r2SCAN+D4+SOC run on Ca-La-Ag-Au compound CaLa2Ag3Au3 (space group P-62m) (remark: doubtful: it includes the strain energy of another functional's geometry) finished: energy relative to the composition-weighted average of CaLa2Ag6 and CaLa2Au6 in their P6/mmm forms = -33.87 meV/atom